DFT results

r2SCAN on r2SCAN+rVV10 geometries gives a C atom (in C2H4O2; bonded to 2 O and C, and to Si of the surface) of reacted acetic acid (inserted into a surface Si-Si bond) on clean Si(111)-(2×2) adatom–rest-atom surface (adsorbed at a surface density of 0.65 × 10¹⁴ per cm²) (remark: the real surface's full reconstruction is left out; other products may be lower) a Bader charge of C (ground state) of 0.47 e, a Bader charge of C (with the core hole, counting its charge) of -0.26 e and an adsorbate's gain of Bader electrons with the core hole (which overstates the charge transfer) of 0.45.
r2SCAN on r2SCAN+rVV10 geometries predicts that a C atom (bonded to H and 2 C, and to Al of the surface) of intact adsorbed CoCp(CO)2 on pristine Al(111) (adsorbed at a surface density of 0.91 × 10¹⁴ per cm²) (remark: partly dissociated, with a bond stretched by over 18%) has a Bader charge of C (ground state) of -0.49 e, a Bader charge of C (with the core hole, counting its charge) of -1.35 e and an adsorbate's gain of Bader electrons with the core hole (which overstates the charge transfer) of 0.61.
r2SCAN on r2SCAN+rVV10 geometries predicts that a C atom (bonded to 2 O and C) of intact adsorbed EtCOOH on pristine anatase TiO$_2$(101) (adsorbed at a surface density of 0.86 × 10¹⁴ per cm²) has a Bader charge of C (ground state) of 1.62 e.
r2SCAN on r2SCAN+rVV10 geometries predicts that a C atom (in C6H18N3Ti; bonded to 3 H and N; one of 2 alike) of the adsorbed product of the step N-Ti(NEtMe)3* + NH3 → N-Ti(NH2)(NEtMe)2* + HNEtMe (earlier: Ti(NEtMe)4 binds at N-H and loses NEtMe as HNEtMe) on NH/TiN(111) (1 ML, bulk-continuation N sites) (adsorbed at a surface density of 1.08 × 10¹⁴ per cm²) (remark: an idealized termination; the product may have lower forms; the hole is probably overscreened in this small cell) has a Bader charge of C (with the core hole, counting its charge) of -0.76 e and an adsorbate's gain of Bader electrons with the core hole (which overstates the charge transfer) of 0.46.
r2SCAN on r2SCAN+rVV10 geometries predicts that a C atom (in C2H6Pt; bonded to 3 H and Pt, and to Ni of the surface) of reacted Pt(MeCp)Me3 (split into C2H6Pt (on Ni and Si), C6H7 (on Ni and Si) and CH3 (on Si)) on bare (010) surface of NiSi (space group Pnma, b < a and b < c) (adsorbed at a surface density of 0.89 × 10¹⁴ per cm²) (remark: the thin slab distorts; the surface is metastable, as it has a lower form; other products may be lower) has a Bader charge of C (ground state) of -0.25 e, a Bader charge of C (with the core hole, counting its charge) of -1.12 e and an adsorbate's gain of Bader electrons with the core hole (which overstates the charge transfer) of 0.81.
DFT (r2SCAN) gives interstitial C in W (Im-3m) (108-site supercell) a Bader charge of C of -1.65 e, a shortest C-W distance of 1.94 Å, a coordination number of C of 6, a relaxation volume of 8.3 Å³, a lowest principal value of the elastic dipole tensor of 10.5 eV and a middle principal value of the elastic dipole tensor of 10.5 eV.
r2SCAN on r2SCAN+rVV10 geometries gives a C atom (bonded to 2 H, O and C) of intact adsorbed EtOH on bare α-Al2O3(1-102) (coverage 0.82 per nm²) a Bader charge of C (ground state) of 0.53 e, a Bader charge of C (with the core hole, counting its charge) of -0.56 e and an adsorbate's gain of Bader electrons with the core hole (which overstates the charge transfer) of 0.13.
r2SCAN on r2SCAN+rVV10 geometries gives a surface C atom (bonded to 3 H, and to C of the adsorbate; 0.4 Å above the adsorbate-free surface's top heavy atom) beside reacted AlMe2Cl (split into CH3AlCl (on O) and C2H6 (with CH3 from the slab, with no bond to the surface)) on (101)-oriented α-cristobalite SiO$_2$ with 4.9 × 10¹⁴ surface OCH$_3$ groups/cm² (adsorbed at a surface density of 0.61 × 10¹⁴ per cm²) (remark: other products may be lower) a Bader charge of C (ground state) of 0.04 e and a Bader charge of C (with the core hole, counting its charge) of -1.11 e.
r2SCAN on r2SCAN+rVV10 geometries predicts that a C atom (bonded to H, N and C; one of 2 alike) of intact adsorbed pyridine on hydroxylated (001) surface of monoclinic HfO$_2$ with 7.6 bridging OH groups per nm² (adsorbed at a surface density of 0.95 × 10¹⁴ per cm²) has a Bader charge of C (ground state) of 0.49 e, a Bader charge of C (with the core hole, counting its charge) of -0.71 e, an adsorbate's gain of Bader electrons with the core hole (which overstates the charge transfer) of 0.14 and a range of the initial-state C 1s shifts over the like atoms (highest less lowest) of 0.20 eV.
r2SCAN on r2SCAN+rVV10 geometries gives a C atom (in C12H10Co2O6; bonded to H, C and 2 Co) of reacted dicobalt hexacarbonyl tert-butylacetylene (rearranged) on clean monoclinic ZrO$_2$($\bar{1}$11) surface (adsorbed at a surface density of 0.75 × 10¹⁴ per cm²) (remark: other products may be lower) a Bader charge of C (ground state) of -0.29 e, a Bader charge of C (with the core hole, counting its charge) of -1.10 e and an adsorbate's gain of Bader electrons with the core hole (which overstates the charge transfer) of 0.21.
r2SCAN on r2SCAN+rVV10 geometries predicts that a C atom (in C6H15InN; bonded to 3 H and In) of the adsorbed product of the step O-H* + InMe2(dmp) → O-InMe(dmp)* + CH4 (dmp = 3-dimethylaminopropyl) on (0001) face of wurtzite-structure ZnO after hydroxylation, carrying 5.6 OH bridges per nm² (adsorbed at a surface density of 0.92 × 10¹⁴ per cm²) (remark: the slab has an unscreened polarization field; the product may have lower forms) has a Bader charge of C (ground state) of -0.35 e, a Bader charge of C (with the core hole, counting its charge) of -1.17 e and an adsorbate's gain of Bader electrons with the core hole (which overstates the charge transfer) of 0.17.
r2SCAN on r2SCAN+rVV10 geometries gives a C atom (bonded to 3 H and N; one of 8 alike) of intact adsorbed Hf(NMe2)4 on clean 4H-SiC (11$\bar{2}$0) (adsorbed at a surface density of 0.93 × 10¹⁴ per cm²) (remark: partly dissociated, with a bond stretched by over 18%) a Bader charge of C (ground state) of 0.32 e, a Bader charge of C (with the core hole, counting its charge) of -0.81 e, an adsorbate's gain of Bader electrons with the core hole (which overstates the charge transfer) of 0.22 and a range of the initial-state C 1s shifts over the like atoms (highest less lowest) of 0.79 eV.
r2SCAN on r2SCAN+rVV10 geometries predicts that a C atom (bonded to O and 2 C, and to O of the surface) of intact adsorbed acetylacetone (enol) on bare β-Ga$_2$O$_3$ (010) surface (adsorbed at a surface density of 0.73 × 10¹⁴ per cm²) (remark: the surface is metastable, as it has a lower form; at best metastable, as a reacted form is lower; a bond of the surface opens) has a Bader charge of C (ground state) of 1.12 e, a Bader charge of C (with the core hole, counting its charge) of 0.00 e and an adsorbate's gain of Bader electrons with the core hole (which overstates the charge transfer) of 0.67.
r2SCAN on r2SCAN+rVV10 geometries gives a C atom (in a molecule with no bond to the surface; bonded to 3 H and N; one of 8 alike) of intact adsorbed Zr(NMe2)4 on β-Si$_3$N$_4$ (0001) with surface densities of 6.0 nm⁻² for NH$_2$ and 6.0 nm⁻² for NH (adsorbed at a surface density of 0.67 × 10¹⁴ per cm²) a Bader charge of C (ground state) of 0.40 e, a Bader charge of C (with the core hole, counting its charge) of -0.75 e, an adsorbate's gain of Bader electrons with the core hole (which overstates the charge transfer) of 0.06 and a range of the initial-state C 1s shifts over the like atoms (highest less lowest) of 0.50 eV.
r2SCAN on r2SCAN+rVV10 geometries gives a C atom (in C8H19N2OW; bonded to N and 3 C; one of 2 alike) of the adsorbed product of the step O-W(NtBu)2(NMe2)* + H2O → O-W(NtBu)2(OH)* + HNMe2 (earlier: W(NtBu)2(NMe2)2 binds at O-H and loses NMe2 as HNMe2) on a-InGaZnO$_4$ (6.9 OH/nm²) (adsorbed at a surface density of 0.86 × 10¹⁴ per cm²) (remark: one small patch, and a learned potential made the glass; the surface is metastable, as it has a lower form; the product may have lower forms) a Bader charge of C (ground state) of 0.41 e, a Bader charge of C (with the core hole, counting its charge) of -0.68 e, an adsorbate's gain of Bader electrons with the core hole (which overstates the charge transfer) of 0.19 and a range of the initial-state C 1s shifts over the like atoms (highest less lowest) of 0.28 eV.
r2SCAN on r2SCAN+rVV10 geometries predicts that a C atom (in C7H9Ru; bonded to 3 C and Ru) of the adsorbed product of the step Ru(EtCp)2 → Ru(EtCp)* + EtCp* on Ir(111)-(2×2) with 0.25 ML of O in fcc sites (adsorbed at a surface density of 0.98 × 10¹⁴ per cm²) (remark: the product may have lower forms) has a Bader charge of C (ground state) of -0.15 e, a Bader charge of C (with the core hole, counting its charge) of -1.20 e and an adsorbate's gain of Bader electrons with the core hole (which overstates the charge transfer) of 0.86.